First-principles data

We ran r²SCAN+rVV10 on La4BiSb2P (P2/m) and found that its reflectivity (450 nm) is 39 %, its reflectivity (550 nm) is 34 %, its reflectivity (633 nm) is 33 % and its reflectivity (650 nm) is 34 %.